According to r2SCAN+rVV10, MeCHO adsorbed on TiN(111), with a full layer of O in the places of the next N, and H on one O in three (coverage 1.08 per nm², intact) (remark: not checked against measurements; an idealized termination) has an adsorption energy, defined as E(adsorbate/surface) − E(surface) − E(free adsorbate) of -0.63 eV.
At the HSE06-D3//r2SCAN+rVV10 level, AlCl₃ adsorbed on Cl-terminated Ge(100)-(2×1) with one Cl per dimer atom (non-dissociative adsorption, θ = 0.78 nm⁻²) (remark: not checked against measurements; counts from the monomer, though the vapour can be largely dimers) shows an adsorption energy, defined as E(adsorbate/surface) − E(surface) − E(free adsorbate) of -0.98 eV.
According to rev-vdW-DF2//r2SCAN+rVV10, neopentane adsorbed on hydroxylated α-Al2O3(0001), with 15.3 bridging OH per nm² (coverage 0.73 per nm², intact) (remark: not checked against measurements) has an adsorption energy, defined as E(adsorbate/surface) − E(surface) − E(free adsorbate) of -0.34 eV.
According to RPBE-D3//r2SCAN+rVV10, 2,2,6,6-tetramethyl-3,5-heptanedione (enol) adsorbed on amorphous SiO2 with 2.1 OSiMe3 and 2.1 OH per nm² (non-dissociative adsorption, θ = 0.69 nm⁻²) (remark: not checked against measurements; distant slab atoms move, so it may depend on the cell's size; one small patch, and a learned potential made the glass; the surface is metastable, as it has a lower form; at best metastable, as a reacted form is lower in r2SCAN+rVV10) has an adsorption energy, defined as E(adsorbate/surface) − E(surface) − E(free adsorbate) of -0.80 eV.
At the r2SCAN+rVV10 level, H2O adsorbed on hydroxylated monoclinic HfO2(-111), with 2.3 terminal OH, 2.3 bridging OH and 2.3 H2O per nm² (non-dissociative adsorption, θ = 0.76 nm⁻²) (remark: not checked against measurements) shows an adsorption energy, defined as E(adsorbate/surface) − E(surface) − E(free adsorbate) of -1.10 eV.
According to RPBE//rev-vdW-DF2, IrCp(CO)2 adsorbed on Al/Ir-terminated IrAl(110) (remark: the same calculation in rev-vdW-DF2 missed its lab check) has an energy of adsorption (negative = exothermic) of -1.23 eV and a formation energy referenced to solid Ir and gas-phase CH₄, H₂O and H₂ of 9.47 eV.
At the optB88-vdW//rev-vdW-DF2 level, MoBr₃ adsorbed on Mo(110) with an N precoverage of 8.0 nm⁻² (surface cell area 1.12 nm²) (remark: the same calculation in rev-vdW-DF2 missed its lab check on clean surfaces; an adsorbed state may be short-lived) shows an energy of adsorption (negative = exothermic) of -4.08 eV.
At the ωB97M-V//r2SCAN+rVV10 level, Si₂H₆ adsorbed on Si(100)-(2×1) with one OH and one H per dimer, all OH on the same side of the row (non-dissociative adsorption, θ = 0.85 nm⁻²) (remark: not checked against measurements; at best metastable, as a reacted form is lower in r2SCAN+rVV10) shows an adsorption energy, defined as E(adsorbate/surface) − E(surface) − E(free adsorbate) of -0.52 eV.